Simulation summary

With r2SCAN+U+rVV10, we obtain for Cs2TiI5 (space group I4mm, tetragonal) a mean Ti spin magnetic moment including the spin polarization it induces of 1 μB.